With DFT (r2SCAN), we obtain for tetragonal Mg2ZnN2 in I4/mmm an incompressibility of 121 GPa.